Computed values

With GGA-PBEsol, we obtain for an ultrathin sheet of SnPtSe3S an enthalpy of mixing from the two-dimensional end members SnPtS4 and SnPtSe4 of the same structure type of 10.25 meV atom⁻¹. Calculations on an ultrathin sheet of SnPtSe2S2 with r²SCAN (remark: doubtful: it includes the strain energy of another functional's geometry) yield an enthalpy of mixing from the two-dimensional end members SnPtS4 and SnPtSe4 of the same structure type of 22.14 meV atom⁻¹.